Calculated properties

CrB-type nickel monoboride
functional: SCAN
density of states N(E) averaged over approximately E_F ± 0.4 eV: 0.292 states/eV per atom